Computed values

α-cristobalite SiO2(101) with 4.9 single silanols per nm², band of the O-H stretch of weakly hydrogen-bonded OH bonded to Si (the higher in wavenumber of 2 such; one mode per cell) at the reacting site before the step O-H* + Ir(MeCp)(chd) → O-Ir(chd)* + MeCpH (chd = 1,3-cyclohexadiene), 1.6 nm² cell
functional: DFT (PBEsol)
remark: not checked against measurements
infrared intensity (per cell, field normal to the surface): 1.6 km/mol

otherwise H-covered Si(111), band of the Si-H stretch of SiH bonded to three Si (2 modes per cell) at the reacting site after the step B2H6(g) → BH3* + BH3(g) (at two neighbouring top atoms (bare Si and bare Si)), 1.2 nm² cell
functional: r²SCAN+rVV10
remark: not checked against measurements; the product may have lower forms
infrared intensity (per cell, field normal to the surface): 9.3 km/mol